Calculated properties

Task: estimate the r2SCAN result for CaIr₂Ti₂ in I4/mmm (5 GPa).
Answer: lattice parameter along the a axis 4.173 angstrom, length of lattice vector c 10.76 angstrom, theoretical density 9.225 g cm⁻³, average nearest-neighbor distance ⟨d_NN⟩ 2.656 angstrom, shortest Ti–neighbor distance in the first coordination shell 2.516 angstrom and longest Ti bond length in the first coordination shell 2.516 angstrom

Task: estimate the r2SCAN result for Cu₃Hf in Pm3̄m (lattice parameters set to VCu₃ values).
Answer: average nearest-neighbor distance ⟨d_NN⟩ 2.611 angstrom and mean distance d_avg of the 12 nearest atoms from the Hf site 2.611 angstrom

Q: What does PET-OMAD-S (machine-learned potential) give for Ga2Al3P4As in Imm2?
A: The min. optical phonon freq. at Γ (imag. as negative) is 71.75 cm-1.

Q: What does r2SCAN give for Sr2HgO2Br2 in C2/m?
A: The lattice parameter along the a axis is 11.96 angstrom, the lattice constant b is 4.047 angstrom, the length of lattice vector c is 8.114 angstrom, the theoretical density is 5.711 g cm⁻³, the average nearest-neighbor distance ⟨d_NN⟩ is 2.500 angstrom and the lattice parameter β (conventional cell) is 122.8 deg.

Q: What does MACE-MPA-0 (machine-learned potential) give for Sc2Fe2Al in Immm (remark: without LO-TO splitting)?
A: The highest-frequency Γ mode without LO–TO splitting is 323 cm-1.

Q: What does r2SCAN+rVV10 give for BrCl₅Fr₂Mn₂ in Amm2 (remark: not the ground state)?
A: The total magnetic moment per atom is 1.00 μB per atom.

Q: What does LDA give for CaScCu2Si2 in P-3m1?
A: The density of states N(E) averaged over approximately E_F ± 0.2 eV is 0.397 states/eV per atom.

Task: estimate the PBEsol result for AsK₂NbO₆ in Fm3̄m (remark: without LO-TO splitting).
Answer: highest-frequency Γ mode without LO–TO splitting 834 cm-1